According to PBEsol ΔSCF on r2SCAN+rVV10 geometries, a C atom (bonded to 3 H and N; one of 6 alike) of intact adsorbed ZrCp(NMe2)3 on amorphous HfO2 with 6.7 OH per nm² (coverage 0.84 per nm²) (remark: not checked against measurements; one small patch, and a learned potential made the glass; a bond of the surface opens) has a core-level C 1s binding-energy shift (relative to C bonded to 3 H and N in gaseous ZrCp(NMe2)3) of -0.95 eV.

At the HSE06 ΔSCF on r2SCAN+rVV10 geometries level, a C atom (bonded to 2 H, C and Si) of intact adsorbed Si(nPr)(OMe)3 on dried non-crystalline SiO₂ with strained, surface-exposed Si and free OH at an areal density of 1.4 nm⁻² (adsorbed at an areal density of 0.69/nm²) (remark: not checked against measurements; one small patch, and a learned potential made the glass; the surface is metastable, as it has a lower form) shows a core-level C 1s binding-energy shift (relative to C bonded to 2 H, C and Si in gaseous Si(nPr)(OMe)3) of 0.94 eV.

At the r2SCAN ΔSCF on r2SCAN+rVV10 geometries level, a C atom (bonded to 2 H, N and C; C-N 1.41 Å, C-C 1.52 Å) of intact adsorbed trimethyl(pyrrolidino)silane on Ru(0001)-(2×2) with 0.25 ML of O in hcp sites (adsorbed at an areal density of 0.99/nm²) (remark: not checked against measurements) shows a core-level C 1s binding-energy shift (relative to C bonded to 2 H, N and C in gaseous SiMe3(NC4H8), after adding the adsorbate-free surface's work function) of -0.70 eV, an initial-state part of the C 1s shift (relative to C bonded to 2 H, N and C in gaseous SiMe3(NC4H8), after adding the adsorbate-free surface's work function) of 1.93 eV and a final-state (screening) part of the C 1s shift (relative to C bonded to 2 H, N and C in gaseous SiMe3(NC4H8), after adding the adsorbate-free surface's work function) of -2.63 eV.

According to PBEsol ΔSCF on r2SCAN+rVV10 geometries, a C atom (bonded to 2 C and F; one of 2 alike) of intact adsorbed hexafluorobutadiene on bare (0001) surface of α-Al₂O₃ (adsorbed at an areal density of 0.73/nm²) (remark: not checked against measurements) has a core-level C 1s binding-energy shift (relative to C bonded to 2 C and F in gaseous C4F6) of -1.99 eV.

At the RPBE ΔSCF on r2SCAN+rVV10 geometries level, a C atom (in C2H6N; bonded to 3 H and N; one of 2 alike) of reacted HfCp(NMe2)3 (split into C9H17HfN2 (on Mo and O) and C2H6N (on Mo)) on half-monolayer (2×1) phase of O in triply coordinated sites on Mo(110) (adsorbed at an areal density of 0.89/nm²) (remark: not checked against measurements; other products may be lower) shows a core-level C 1s binding-energy shift (relative to C bonded to 3 H and N in gaseous HfCp(NMe2)3, after adding the adsorbate-free surface's work function) of -0.41 eV.

At the RPBE ΔSCF on r2SCAN+rVV10 geometries level, a C atom (in C4F5; bonded to 2 F and C, and to Ir of the surface) of reacted hexafluorobutadiene (split into F (on Ir) and C4F5 (on Ir and O)) on 0.25 ML O(fcc)/Ir(111)-(2×2) (adsorbed at an areal density of 0.98/nm²) (remark: not checked against measurements; other products may be lower) shows a core-level C 1s binding-energy shift (relative to C bonded to 2 F and C in gaseous C4F6, after adding the adsorbate-free surface's work function) of -2.96 eV.